{"compound": "Y₂Se₃", "space_group": "C2/m", "system": "under biaxial strain of +3% in the (001) plane", "method": "PET-OMat-S (machine-learned potential)", "remark": "without LO-TO splitting", "highest zone-center phonon [cm-1]": 205}